Computed values

elemental silicon, S_{Si}–O_{i} pair, charge +1, spin 1/2, about C1 symmetry, nucleus: Si with 4 Si at 2.35 to 2.36 Å, 5.75 Å from the atom with the most spin by r²SCAN on HSE06 geometries → Voronoi spin population of the atom 0.019 electrons
ZrO2 + 3.12 at.% Ba (cation basis), orthorhombic Pbca, antipolar, with 1.56% of O sites empty to balance the dopant charge, +3% biaxial strain relative to the polar phase's (111) plane, lowest-energy orientation for this phase, one Zr31BaO63 SQS cell by DFT-PBEsol (remark: not checked against measurements) → energy referenced to the polar Pca21 film 5.9 meV per formula unit
bare C54-TiSi2(001), surface Ti atom (bonded to 8 Si, and to N of the adsorbate; 0.1 Å above the adsorbate-free surface's top heavy atom) beside intact adsorbed SiMe2(NMe2)2, coverage 0.64 per nm² by r²SCAN ΔSCF on r²SCAN+rVV10 geometries (remark: its lab check passed, but had no case like this; the thin slab distorts; the surface is metastable, as it has a lower form) → ΔBE(Ti 2p3/2) vs. the substrate peak 0.75 eV, Ti 2p3/2 BE shift from the substrate line (initial-state part only) 1.15 eV, ΔBE_final(Ti 2p3/2) vs. substrate peak -0.40 eV
amorphous InGaZnO4 (a-InGaZnO4), In atom (bonded to 6 O; 3.44 Å from the defect) at an O vacancy holding one H (charge -1; as H on metal; the missing O was bonded to 2 Ga and 1 Zn; nearest metals Ga at 1.6 Å, Zn at 1.6 Å, Ga at 1.9 Å, Zn at 3.6 Å and Ga at 3.8 Å) by HSE06 on r²SCAN geometries (remark: such values missed their lab check, which had only other elements; a learned potential made the glass; metals trap two of the electrons, and in HSE06 such forms are almost never as stable as charge +1; includes a lasting rearrangement of the glass; the sign means little, as η is near 1) → QCC C_Q for In-115 -236 MHz
amorphous In-Zn oxide (In:Zn = 2:1), In atom (neighbours O at 2.08, 2.09, 2.14, 2.18 and 2.19 Å; nearest metal Zn at 3.07 Å; 4.25 Å from the defect) at interstitial H (charge 0; as H on metal; nearest metals Zn at 1.7 Å, In at 2.3 Å, Zn at 2.4 Å, Zn at 2.6 Å and In at 3.2 Å) by HSE06 on r²SCAN geometries (remark: a learned potential made the glass; the structure isn't a minimum in HSE06; this method's Ga and In couplings were 30 to 70% too small in two measured radicals; the isotropic part lacks core polarization; this form is never the stable one in HSE06) → ¹¹⁵In isotropic hyperfine coupling constant -56.7 MHz, smallest-magnitude eigenvalue of the In-115 hyperfine matrix -54.6 MHz, intermediate-magnitude principal value of the ¹¹⁵In hyperfine tensor -57.4 MHz, A_max(¹¹⁵In) (hyperfine principal value of largest magnitude) -58.1 MHz
monoclinic HfO2 (P21/c), interstitial Ti, net spin 0 μB at charge +2 and 1 μB at charge +1 by DD-r²SCAN (remark: the spin is unsure; a lower electronic state was found; such values missed their lab check) → energy released on relaxing charge state +2 from the equilibrium geometry of charge state +1 to its own 0.89 eV, Huang-Rhys parameter for charge state +2, from the relaxed geometry of charge state +1 19, effective harmonic phonon energy of the q = +2 potential energy curve in the +2/+1 configuration coordinate diagram 38 meV, energy released on relaxing charge state +1 from the equilibrium geometry of charge state +2 to its own 0.88 eV, Huang-Rhys parameter for charge state +1, from the relaxed geometry of charge state +2 19, effective harmonic phonon energy of the q = +1 potential energy curve in the +2/+1 configuration coordinate diagram 37 meV
the gas-phase dissociative ionization e⁻ + ZnH(SMe) → ZnH⁺ + SMe + 2 e⁻ by PBE0-D3(BJ)//ωB97X-D3(BJ) (remark: not checked against measurements) → thermodynamic energy threshold E_thr at 0 K 11.19 eV
reaction [FeCl(H2O)5]⁺(aq) ⇌ [FeCl(OH)(H2O)4](aq) + H⁺(aq) by PBE0-D3(BJ)/SMD//B3LYP-D4 with no outer waters and a literature proton hydration energy (remark: the same calculation in ωB97M-V/SMD missed its lab check; the method's mean absolute error on like measurements is 4.1 log units) → pKa (25 °C) 11.7
gas-phase ion-pair formation e⁻ + HfCl2(NEt2) → HfCl(NEt2)⁺ (rearranged) + Cl⁻ + e⁻ by B2GP-PLYP-D3(BJ)//ωB97X-D3(BJ) (remark: not checked against measurements) → thermodynamic energy threshold E_thr at 0 K 7.75 eV
aqueous cleavage of the Si-O bond of Si(OSiH3)2(CH3)-OSiH3 (a cluster model of a low-k organosilicate) by water (helped by H2PO4⁻), extra explicit waters: 3, etchant: 1 M, mechanism: associative by ωB97M-V/C-PCM//B3LYP-D4 (remark: this method missed its lab check; in ωB97M-V/SMD it lies below a neighboring minimum, so is no barrier from that side) → Gibbs free energy of the second transition state (H transfer) relative to the separated reactants at 25 °C 72.4 kJ mol⁻¹
CH3I* dissociation to CH3* + I* on the Al3Sc(111) surface exposing both Al and Sc by harmonic transition-state theory on r²SCAN+rVV10//rev-vdW-DF2 (remark: the same calculation in rev-vdW-DF2 missed its lab check on barriers) → base-10 logarithm of the forward reaction rate constant in s⁻¹ at 200 °C 6.8, base-10 logarithm of the forward reaction rate constant in s⁻¹ at 300 °C 7.8, base-10 logarithm of the forward reaction rate constant in s⁻¹ at 400 °C 8.5, log₁₀(k_−1/s⁻¹), reverse step, per site with θ = 1 for each reacting adsorbate, T = 300 °C -6.4, log10 of the fraction of gas-phase collisions with the surface that lead to reaction at 300 °C -0.8
2-atom Sb nucleus on a substrate-free MoS2 monolayer with one S vacancy for every 16 top S sites, most stable structure located, not reacted with the substrate by HSE06+D3(BJ)//r²SCAN+rVV10 (remark: the same calculation in r2SCAN+rVV10 missed its lab check; each separated part has a vacancy of its own) → island binding energy per atom with respect to well-separated adatoms (> 0 if bound) -1.02 eV, E_(N−1) + E_1 − E_N (adsorbed clusters and isolated adatom) -2.05 eV
the gas-phase dissociative electron attachment e⁻ + Ni(OAc) → Ni + OAc⁻ by CCSD(T)//ωB97X-D3(BJ) (remark: not checked against measurements) → thermodynamic energy threshold E_thr at 0 K 1.03 eV
cubic iridium (No. 225), unsupported 4.04-nm-thick nanosheet with (100) faces, made, 21-monolayer film, J ∥ [001], 300 K by RPBE on rescaled r²SCAN geometries (remark: not checked against measurements; a lower magnetic state may have been missed) → ballistic conductance per unit width for a Fermi level shift of -0.2 eV 87.7 G₀/nm, ballistic conductance per unit width for a Fermi level shift of -0.1 eV 88.2 G₀/nm, ballistic conductance per unit width for a Fermi level shift of +0.1 eV 93.1 G₀/nm, ballistic conductance per unit width for a Fermi level shift of +0.2 eV 94.5 G₀/nm
Sn replacing one Ni atom at a depth of 0.7 Å in Ni-terminated δ-Ni2Si(100), cell edges b₀ < a₀ < c₀, Sn sits off the site in the optimized structure by RPBE on rescaled rev-vdW-DF2 geometries (remark: the same calculation in rev-vdW-DF2 missed its lab check on pure metals; the clean slab may be magnetic) → substitution energy (Sn taken from solid α-Sn, Ni returned to ferromagnetic solid Ni) 0.05 eV
P21/c HfO2 co-doped with 6.25% Gd and 3.12% Ce on the cation sublattice, charge-compensated by vacancies on 1.56% of O sites, no applied stress, one SQS realization with cell contents Hf29Gd2CeO63 by DFT-r2SCAN → mean static dielectric constant at fixed strain 18.5, smallest eigenvalue of the static ε_r tensor at zero strain change 15.7, intermediate principal low-frequency dielectric constant at constant strain, ionic plus electronic 19.3, highest principal static relative permittivity at constant strain 20.6
clean CoSi2(111) with the surface stacking sequence Si/Co/Si, S atom (bonded to H and C, and to Co of the surface) of intact adsorbed EtSH, θ = 0.91 nm⁻² by PBEsol ΔSCF on r²SCAN+rVV10 geometries (remark: not checked against measurements) → core-level S 2p3/2 binding-energy shift (relative to S bonded to H and C in gaseous EtSH, after adding the adsorbate-free surface's work function) -0.44 eV
gaseous GeCl3(OSiMe3), name: trichloro(trimethylsiloxy)germane by binary-encounter-Bethe (BEB) theory on Hartree-Fock orbitals with an ωB97M-V threshold (remark: not checked against measurements) → total electron-impact ionization cross section at 12 eV 0.355 Å², total electron-impact ionization cross section at 15 eV 2.00 Å², total electron-impact ionization cross section at 20 eV 7.62 Å², total electron-impact ionization cross section at 30 eV 15.7 Å², total electron-impact ionization cross section at 50 eV 22.5 Å², total electron-impact ionization cross section at 70 eV 24.0 Å²
T-phase (P42/nmc) ZrO2 (112) film with 8 layers of metal ions and vacuum on both sides, Miller indices refer to a 3.6 × 3.6 × 5.2 Å cell, 1×2 supercell, clean surfaces by r²SCAN+rVV10 (remark: not checked against measurements; it may have no barrier to the lower form; only metastable) → ECN of cation layer 7 from the higher-vacuum-level face 6.3, ECN of cation layer 8 from the higher-vacuum-level face 5.3
Ta(NH)I4* → TaI4* + NH* on TaN(10-11) (ε phase, N-term.) by harmonic transition-state theory on optB88-vdW//rev-vdW-DF2 (remark: the same calculation in rev-vdW-DF2 missed its lab check on barriers) → base-10 logarithm of the forward reaction rate constant in s⁻¹ at 200 °C 0.3, base-10 logarithm of the forward reaction rate constant in s⁻¹ at 300 °C 2.4, base-10 logarithm of the forward reaction rate constant in s⁻¹ at 400 °C 3.9, log₁₀(k_−1/s⁻¹), reverse step, per site with θ = 1 for each reacting adsorbate, T = 300 °C 0.6
elementary step *BOC(CF3)(CHC(CF3)(O)) → *hfac + *B over Ru(0001), hfac: hexafluoroacetylacetonate by rev-vdW-DF2 (remark: this method missed its lab check; the barrier may be too low, as DFT didn't follow the whole path) → forward barrier E_a,fwd, referenced to the adsorbed reactant 1.18 eV
gas-phase negative ion formation via e⁻ + CO(OH)2 → C(OH)2 + O⁻, parent molecule: carbonic acid by PBE0-D3(BJ)//ωB97X-D3(BJ) (remark: not checked against measurements) → thermodynamic energy threshold E_thr at 0 K 5.44 eV
decomposition of adsorbed CH3N(CH)CH2CN(CH)CH3 to adsorbed CH3N(CH)CCH2 and adsorbed CH3NCH on Al/Co-terminated CoAl(110) by r²SCAN+rVV10//rev-vdW-DF2 (remark: not checked against measurements; the slab's lower magnetic state isn't used) → reaction energy at infinite separation of the adsorbed species -1.20 eV
Mo(110) with one threefold-site O atom per two top-layer Mo atoms (2×1 periodicity), N atom (bonded to O and N, and to 2 Mo of the surface) of intact adsorbed N2O, θ = 0.89 nm⁻² by r²SCAN ΔSCF on r²SCAN+rVV10 geometries (remark: not checked against measurements; at best metastable, as a reacted form is lower) → core-level N 1s binding-energy shift (relative to N bonded to N and O in gaseous N2O, after adding the adsorbate-free surface's work function) -7.00 eV, initial-state part of the N 1s shift (relative to N bonded to N and O in gaseous N2O, after adding the adsorbate-free surface's work function) -1.38 eV, final-state (screening) part of the N 1s shift (relative to N bonded to N and O in gaseous N2O, after adding the adsorbate-free surface's work function) -5.62 eV
the reaction C2H5* → C2H4* + H* on Co/Si-terminated CoSi(100) precovered with 15.4 Si per nm², 1.17 nm² cell by harmonic transition-state theory on optB88-vdW//rev-vdW-DF2 (remark: the same calculation in rev-vdW-DF2 missed its lab check on clean surfaces' barriers; the surface itself rearranges; the layer rearranges into a higher form than its reference, and a lower one may exist) → base-10 logarithm of the forward reaction rate constant in s⁻¹ at 200 °C -3.7, base-10 logarithm of the forward reaction rate constant in s⁻¹ at 300 °C -0.8, base-10 logarithm of the forward reaction rate constant in s⁻¹ at 400 °C 1.2, log₁₀(k_−1/s⁻¹), reverse step, per site with θ = 1 for each reacting adsorbate, T = 300 °C -2.1
a-Al2O3 surface, F surface density 7.2 nm⁻², reaction AlCl* + F* + HCl(g) → AlCl2* + HF(g) at a top Al atom (originally bonded to 2 O and 2 F), 1.11 nm^2 surface supercell by r²SCAN+rVV10 (remark: not checked against measurements; a state may be metastable; one patch of a glass that a learned potential made; the surface is metastable, as it has a lower form) → ΔE of ligand uptake 0.41 eV
layered hexagonal phase of AlN containing zinc at 25% and hafnium at 25% of the cation sites, constrained to stay flat, no applied stress, one SQS realization with cell contents Al24Zn12Hf12N48 by DFT (LDA) (remark: not checked against measurements) → a-axis lattice parameter 3.421 Å, unit-cell parameter c 4.342 Å
a single N adatom on Ag(111) by transition-state theory on r²SCAN+rVV10 (remark: this method missed its lab check on barriers) → hopping rate per path in the easiest direction at 25 °C 1.7e+08 s⁻¹, hopping rate per path in the easiest direction at 100 °C 1.5e+09 s⁻¹, hopping rate per path in the easiest direction at 250 °C 1.8e+10 s⁻¹, hopping rate per path in the easiest direction at 400 °C 7.3e+10 s⁻¹
amorphous InGaO_x (In/Ga = 1/2), Ga atom (bonded to 5 O at 1.86 to 2.08 Å), defect-free, melt-quenched sample 2 by HSE06 on r²SCAN geometries (remark: such values missed their lab check; a learned potential made the glass) → C_Q (e²qQ/h) of ⁷¹Ga -16.2 MHz
aqueous cleavage of the Si-O bond of Si(OH)F2-OSiH3 (a cluster model of SiO2) by water (helped by NH4⁺), microsolvated by 3 extra waters, 1 mol/L etchant, associative route, not the most favorable path found by r²SCAN-D4/SMD//B3LYP-D4 (remark: this method missed its lab check) → ΔG‡(25 °C, largest rise from reactants or any earlier minimum) 46.7 kJ mol⁻¹
the gas-phase dissociation PO2Cl⁺ → POCl + O⁺ by ωB97M-V//ωB97X-D3(BJ) (remark: not checked against measurements) → reaction energy for dissociation at 0 K 6.52 eV
aqueous silicon nitride etch step in which water breaks the Si-N bond of the model cluster Si(NH2)3-NHSiH3 with the help of F⁻, extra explicit waters: 3, etchant: 1 M, mechanism: associative by ωB97M-V/C-PCM//B3LYP-D4 (remark: this method missed its lab check; ωB97M-V's Si-N barriers are far below those from measured etch rates) → ΔG‡(25 °C, largest rise from reactants or any earlier minimum) 95.3 kJ mol⁻¹, log10 of the Eyring rate constant per bond (s⁻¹) at 25 °C and 1 M etchant -3.9